| Crystal | Space group | Case | Method | W site moment, m(W) [Bohr magnetons] |
|---|---|---|---|---|
| cubic Cu | Fm$\bar{3}$m, #225 | tungsten as a solute on the (111) face, substitutional W on a first-layer Cu site at the base of the {100}-microfaceted (A) step of unreconstructed (557), terrace width 12.4 Å, W spacing 7.6 Å along the step | RPBE on rescaled PBEsol geometries | 0.3 |